## La1 Pt1 Si2 in Cmcm, orthorhombic, axis convention c < a < b
DFT-r2SCAN results
unit cell dimension a: 4.362 angstrom
unit-cell parameter b: 16.914 angstrom
c-axis length: 4.271 angstrom

## α-cristobalite SiO₂(101) slab bearing 4.9 single silanols (≡Si-OH) per square nanometer of surface, band of the bend of CH bonded to two C and Hf (mixed with the C-C stretch of CH bonded to two C and Hf; the 3rd highest in wavenumber of 5 such; 2 modes per cell) at the reacting site after the step O-H* + Hf(MeCp)2Me(OMe) → O-Hf(MeCp)2(OMe)* + CH4, in-plane cell area of 1.6 nm²
rev-vdW-DF2 results
remark: such values missed their lab check in r2SCAN+rVV10; the product may have lower forms
intensity-weighted band center in the harmonic approximation: 928 cm⁻¹

## bare W(110) surface, reaction Mo(PhEt)2 → C16H19Mo* + H* (by C-H scission; Mo(PhEt)2 = bis(ethylbenzene)molybdenum) at a full inhibitor layer of acetylacetone (enol) (bound by Hacac → C5H7O2* + ½ H2; 2.7 per nm²), A = 1.48 nm² per cell
r2SCAN+rVV10 results
remark: an unconfirmed saddle
partial charge of the reacting W atom at the transition state from Bader analysis: 0.31 e
partial charge of the reacting C atom at the transition state from Bader analysis: -0.21 e
partial charge of the reacting H atom at the transition state from Bader analysis: -0.21 e

## amorphous InGaZnO₄ cooled from the melt at 3 K/ps, O atom (bonded to 2 In and 2 Zn; 3.09 Å from the defect) at an O vacancy (charge 0; the missing O was bonded to 2 In and 1 Ga; nearest metals Ga at 1.5 Å, In at 1.8 Å, In at 2.4 Å, Zn at 3.2 Å and Zn at 3.2 Å)
HSE06 on r2SCAN geometries results
remark: such values missed their lab check; a learned potential made the glass
nuclear quadrupole coupling constant C_Q of ¹⁷O: 2.68 MHz

## gas-phase reaction P(vinyl)Cl2 → PCl2 + vinyl
a collision-limit estimate on ωB97M-V//PBE0-D3(BJ) results
remark: not checked against measurements
upper-limit estimate of log10(k∞ / s⁻¹) at T = 200 °C: -17.3
upper-limit estimate of log10(k∞ / s⁻¹) at T = 300 °C: -11.0
upper-limit estimate of log10(k∞ / s⁻¹) at T = 400 °C: -6.5

## gas-phase reaction Zr(nPr)4 → ZrH(nPr)3 + propene
CCSD(T)//PBE0-D3(BJ) results
remark: not checked against measurements
enthalpy change of the reaction at 298 K: 111.2 kJ/mol

## substitutional In at the Co site 3.0 Å below the Co/Si-terminated CoSi(100) surface
rev-vdW-DF2 results
remark: this method missed its lab check on pure metals; the clean slab may be magnetic; metastable, as a structure with a displaced host atom lies over 1 eV lower
E_f(In_Co) vs. InH₃(g) − 3/2 H₂(g) and FM solid Co: 1.53 eV

## bare Cu(111) surface, reaction RuO4 → RuO3* + O* at a full inhibitor layer of butylamine (bound by BuNH2 → C4H10N* + ½ H2; 6.1 per nm²), less one molecule per cell,, in-plane cell area 1.48 nm², pressure of the gas 10 Pa
transition-state theory on r2SCAN+rVV10 results
remark: not checked against measurements; from a constrained structure, not a true saddle; the product can fall back, so it assumes a further step that takes 1 s; with estimated vibrations
log10(net TOF / s⁻¹) at 150 °C, without competing reactions: -5.9
log10(net TOF / s⁻¹) at 250 °C, without competing reactions: -4.6
log10(net TOF / s⁻¹) at 350 °C, without competing reactions: -3.8

## aluminum-doped monoclinic ZrO₂, S.G. P21/c, 6.25% cation-site doping, O-site vacancies 1.56% compensating and 3.12% uncompensated, zero stress, one Zr₃₀Al₂O₆₁ special quasirandom structure (SQS)
r2SCAN+rVV10 results
effective coordination number around Al: 5.2
average first-shell bond length of Al: 1.914 angstrom
effective coordination number around Zr: 6.4
average first-shell bond length of Zr: 2.134 angstrom
effective coordination number around O: 3.3
average first-shell bond length of O: 2.117 angstrom

## gaseous Co(NMe2), name: (dimethylamido)cobalt
binary-encounter-Bethe (BEB) theory on Hartree-Fock orbitals with an ωB97M-V threshold results
remark: not checked against measurements; its ionization threshold is unsure; Hartree-Fock's electronic state may differ from DFT's; a ground state's spin is unsure; spin-contaminated
total cross section for ionization by electron impact at 50 eV: 10.8 Å²
total cross section for ionization by electron impact at 70 eV: 11.3 Å²
total cross section for ionization by electron impact at 100 eV: 11.1 Å²
total cross section for ionization by electron impact at 200 eV: 9.05 Å²
total cross section for ionization by electron impact at 500 eV: 5.55 Å²
total cross section for ionization by electron impact at 1000 eV: 3.45 Å²

## bare Mo(110), reaction C5H5* → C5H4* + H* (ligand's decomposition on a metal; following CpH → C5H5* + H), 1.12 nm² cell
r2SCAN+rVV10 results
remark: not checked against measurements
reaction energy, E(products) − E(reactants): -0.09 eV
reaction energy for forming the product at the most favourable site found: -0.38 eV

## non-crystalline Si₃N₄ with 4.3 surface NH₂ and 4.3 surface NH per square nanometer, reaction CoCp(CO)2 → Co(C5H5)(CO)* + CO (CoCp(CO)2 = dicarbonyl(cyclopentadienyl)cobalt), A = 1.16 nm² per cell
HSE06-D3(BJ)//r2SCAN+rVV10 results
remark: not checked against measurements; its edge-sharing tetrahedra may be unusually reactive; one patch of a glass that a learned potential made; the slab has a lower form
reaction energy before product desorption, relative to the separated reactants: 0.32 eV
E(separated products) − E(separated reactants): 0.54 eV
product desorption energy: 0.22 eV